{"compound": "rock-salt calcium oxide", "space_group": "Fm-3m, #225", "method": "GLLB-SC", "theoretical lowest direct band-gap energy E_dir [eV]": 7.646, "experiment": "smallest direct gap = 6.88 eV (NaCl type, single crystal, 2 K, direct gap at X point)"}